HSE06@PBE run on CsTlClI (P4mm), Se substituting for Cl, 12.5% Se finished: computed widest gap near the Fermi level = 2.055 eV, computed gap between filled and empty levels = 0.846 eV, net spin moment of the cell = 1 μB, largest spin moment on one atom = 0.186 μB